HSE06 hybrid DFT gives Hg3CdSe4 (Pm-3m, cubic) (remark: doubtful: the cell and its end members may not have kept one structure) an E_mix (ref. CdSe and HgSe, both Fm-3m) of 1.986 meV per atom.